Simulation summary

Ca3Lu2Ge3O12 (Ia-3d) by r²SCAN -> net magnetic moment μ 0.0 μB/atom
YPt3P (P4mm) by r²SCAN -> net magnetic moment μ 0.0 μB/atom
Ni4Be3Ge (Im-3m) by r²SCAN -> net magnetic moment μ 0.0 μB/atom
F6 H2 Si1 Zn2 (Cmce, no. 64) by HSE06+D3 -> net magnetic moment μ 0.0 μB/atom
Sn2 Sr1 (Imma, no. 74) by r²SCAN -> net magnetic moment μ 0.0 μB/atom
Au1 Ra1 (Pm-3m, no. 221) by PBEsol -> net magnetic moment μ 0.0 μB/atom
Ca1 Pd1 Zn1 (Pnma, no. 62) by r²SCAN -> net magnetic moment μ 0.0 μB/atom
Cs1 Pb4 Pt3 (R-3m, no. 166) by r²SCAN -> net magnetic moment μ 0.0 μB/atom